Calculated properties

## MgZrNi2Bi2 [Fdd2], Nb substituting for Zr, 1 in 4
r2SCAN+rVV10 results
substitution energy: 1.8 eV

## (001) MgY2F8 surface [C2/m], thickness t = 8.6 Å
HISS results
theoretical Eg (direct): 9.524 eV